We ran DFT (LDA) on a substitutional Si impurity at the Ge site (site 1 of 2) in ZrTiGe2O8 [P2, no. 3] (1/4 substitution) and found that its theoretical largest gap near EF is 2.602 eV and its theoretical E_gap (HOMO-LUMO) is 2.602 eV.

When a neutral Ga vacancy defect (site 1 of 2) in Ga2AlBP4 [P3m1, no. 156] (32 atoms per supercell) is calculated with hybrid DFT (HSE06) (remark: doubtful: the moment doesn't fit the electron count, so bands are partly filled on this k-mesh), the theoretical largest gap near EF is 0.292 eV, the theoretical E_gap (HOMO-LUMO) is 0.000 eV, the total magnetization of the cell is 1.5 μB and the largest local spin magnetic moment μ_spin is 0.364 μB.

We ran DD-r²SCANH on a substitutional As impurity at the S site in BaAgSF [P4/nmm, no. 129] (1/8 substitution) and found that its theoretical largest gap near EF is 1.924 eV, its theoretical E_gap (HOMO-LUMO) is 0.000 eV and its largest local spin magnetic moment μ_spin is 0.336 μB.

We ran vdW-DF-cx on Pb3TiSn2O9 [P3m1, no. 156] and found that its theoretical largest gap near EF is 2.492 eV and its theoretical E_gap (HOMO-LUMO) is 2.492 eV.

When a neutral Se vacancy (site 1 of 3) in Cd3ZnSe3Te [Pmm2] (32-atom cell) is calculated with hybrid DFT (HSE06), the theoretical largest gap near EF is 1.875 eV and the theoretical E_gap (HOMO-LUMO) is 1.875 eV.

When K2BaThS4 [P2/m, no. 10] is calculated with DFT (PBEsol), the theoretical largest gap near EF is 2.259 eV and the theoretical E_gap (HOMO-LUMO) is 2.259 eV.

When wurtzite ZnO [P63mc, no. 186] is calculated with PBEsol+U, the theoretical largest gap near EF is 1.581 eV and the theoretical E_gap (HOMO-LUMO) is 1.581 eV. In experiments on it, the band gap is 3.4 eV (wurtzite, 300 K).

We ran GFN1-xTB (tight binding) on neutral S on the Ti site in TiS2 [I4/m, no. 87] (36 atoms per supercell) and found that its theoretical largest gap near EF is 0.477 eV and its theoretical E_gap (HOMO-LUMO) is 0.477 eV. Experimentally, undoped TiS2 (P-3m1) has a band gap of 0.2 eV (approximate, degenerate semiconductor).